First-principles data

## F-modified Si(100) (13.5 F nm⁻² added to the bare p(2×2) buckled-dimer reconstruction), one impact of a neutral 15 eV Ar atom, incident along the normal, aimed at a point 0.1 Å from the highest atom, which is F, on a line that passes 0.10 Å from F 1.0 Å above the top and 1.01 Å from Si 0.2 Å below the top, slab at 0 K, depths below the host's highest atom, negative above it
r2SCAN molecular dynamics results
remark: the total energy wasn't well conserved; one trajectory, not a mean
E$_k$(slab) after 96.7 fs: 5.73 eV
E$_k$(slab) after 138 fs: 4.07 eV
E$_k$(slab) after 180 fs: 4.17 eV
E$_k$(slab) after 222 fs: 3.50 eV
E$_k$(slab) after 294 fs: 3.93 eV
E$_k$(slab) after 330 fs: 3.57 eV